{"formula": "NbHfCN", "sg": "P4/mmm", "xc": "DFT (PBEsol)", "bulk resistivity at room temperature [μΩ cm]": 17}
{"formula": "AgAuS", "sg": "Cmcm", "xc": "PET-OMAD-S (machine-learned potential)", "volume [A^3/atom]": 20}